Computed values

DFT (PBEsol) gives tetragonal K2PoI6 (space group #87) a mean atomic volume of 42 Å^3/atom.